amorphous InGaZnO$_4$ generated with a cooling rate of 3 K/ps, interstitial H (charge 0; as H on metal; nearest metals Zn at 1.7 Å, Ga at 2.1 Å, Ga at 2.6 Å, In at 2.9 Å and In at 3.3 Å) by HSE06 (remark: not checked against measurements; a learned potential made the glass; the structure isn't a minimum in HSE06) → energy relative to the mean of the two neighbouring charge states (positive if this form is never stable, counting only the hydride at -1) 2.03 eV